Simulation summary

orthorhombic ZnAgCsSe₂ (space group Cmme), in the CsAuZnSe₂ lattice
functional: DFT-HSE06
calculated band gap: 2.70 eV

rhombohedral As₂S₂Se (space group R3̄m), in the Sc₂S₂Se lattice
functional: SCAN
mean electron effective mass: 0.18 electron masses